Simulation summary

| Crystal | System | Method | Remark | Shortest Mo–Mo bond length [Å] | Largest bond length d(Mo–Mo) [Å] | Mo–C bond length to the adsorbate [Å] | Mo–F bond length to the adsorbate [Å] |
|---|---|---|---|---|---|---|---|
| clean Mo(110) surface | surface Mo atom (bonded to 10 Mo, and to C and F of the adsorbate; level with the adsorbate-free surface's top heavy atom; one of 3 alike) beside reacted hexafluorobutadiene (split into C4F4 (on Mo) and 2 × F (on Mo)), coverage 0.89 per nm² | r2SCAN+rVV10 | other products may be lower | 2.70 | 3.14 | 2.15 | 2.28 |